| Compound | Space group | Case | Functional | Remark | Mean electron mass [m_e] |
|---|---|---|---|---|---|
| SrCa2MoN4 | Pmn21 | - | DFT-PBEsol | - | 0.95 |
| Al4BP5 | I-4m2 | - | DFT-r2SCAN | - | 0.38 |
| AlAsIn3P3 | Cm, #8 | -1.2% biaxial strain in the (010) plane | DFT-PBEsol | - | 0.08 |
| C2I4O2Pt2 | C2/c, #15 | -2.25% biaxial strain in the (001) plane, other dimensions held | HSE06+D3(BJ) | doubtful | 1.43 |
| AlSiGe2C3N | Pm | - | DFT-r2SCAN | - | 0.36 |
| In5S9Sb | P31m, #157 | - | r2SCAN+D3(BJ) | - | 0.62 |
| BeSe5Zn4 | I-4, #82 | - | PBEsol+D3(BJ) | - | 0.13 |
| CdPb3S4 | P4/mmm, #123 | - | MS-B86bl | - | 0.33 |